DFT results

cubic Ca4Rh3H12(100) surface in Im-3m, no. 229 was studied in DFT-r2SCAN, where its surface energy per unit area equals 1.12 J/m^2.

Within r2SCAN+D4, orthorhombic TaSe2 in Pmma, no. 51 is found to have a formation energy from the elements of -0.89 eV/atom.